Computed values

bare Rh(111), surface Rh atom (bonded to 9 Rh, and to Al of the adsorbate; level with the adsorbate-free surface's top heavy atom) beside reacted AlHMe2 (split into C2H6Al (on Rh) and H (on Rh)), coverage 1.01 per nm² by r2SCAN on r2SCAN+rVV10 geometries (remark: other products may be lower) → Bader charge of Rh (ground state) -0.46 e, Bader charge of Rh (with the core hole, counting its charge) -0.49 e